Formula; Case; Functional; Remark; Trap energy above the o-HfO₂ valence band maximum, +2/0 transition [eV]
O vacancy near the o-HfO₂(100)/a-Al₂O₃ interface; site in the amorphous Al₂O₃ film, 3.9 Å off interface 2, CN = 3 (Al); r²SCAN; "one site in one model; a nearby site is lower; a lower state of another sort isn't counted; includes a wider rearrangement of the stack; not converged with the cell's size; a lower structure may be missing; the same calculation in HSE06 missed its lab check"; 3.30